Q: What does optB88-vdW give for cubic InSnTa6 in Pm-3 (remark: doubtful: the cell and its end members may not have kept one structure)?
A: The formation energy referenced to the Pm-3n phases of Ta3Sn and Ta3In is 4.380 meV/atom.